First-principles data

baddeleyite-type hafnium(IV) oxide, pair made of a Ba substitutional on Hf and a Cu interstitial defect (Ba_Hf–Cuᵢ), charge 0, spin 1/2, about C1 symmetry, nucleus: Cu with 4 O at 1.90 to 1.93 Å and 2 Hf at 2.55 to 2.56 Å, part of the defect and with the most spin; r²SCAN on HSE06 geometries (remark: not checked against measurements); C_Q(⁶³Cu) 9.88 MHz